Co3Al2Fe (P-3m1) by WC -> average volume per atom 11.3 A^3/atom
N3Nb2Ta(11-20) slab (P-6m2, hexagonal), 4.4 Å thick by PBEsol -> surface energy γ 3.32 J/m2
AlB2N3, two-dimensional (2D) nanosheet by r2SCAN -> conduction band minimum below the vacuum level 1.29 eV
beta-Sn-type indium antimonide(100) slab, 5.8 Å thick by PW91 -> surface energy γ 0.20 J/m2